Sr3CuSb2O9 [C2/m]; r2SCAN (remark: elastically unstable); elastic tensor component C11 274 GPa; elastic tensor component C12 87.4 GPa; elastic tensor component C13 92.6 GPa; elastic tensor component C22 242 GPa; elastic tensor component C23 81.8 GPa; elastic tensor component C33 278 GPa
BaAg2MnV2O8 [P-3]; r²SCAN+U; bulk modulus K 88 GPa